DFT results

| Compound | Case | Functional | Remark | Average distance from La to its bonded neighbors [Å] | Minimum bond length around La [Å] | La effective coordination number | Greatest distance of any La atom from its ideal site [Å] | Average distance from Lu to its bonded neighbors [Å] | Minimum bond length around Lu [Å] |
|---|---|---|---|---|---|---|---|---|---|
| perovskite-phase LaLuO3 | coherently strained (110) film, biaxial ε∥ = 0%, P-1 symmetry | r²SCAN+rVV10 | not checked against measurements | 2.483 | 2.370 | 5.7 | 0.28 | 2.187 | 2.175 |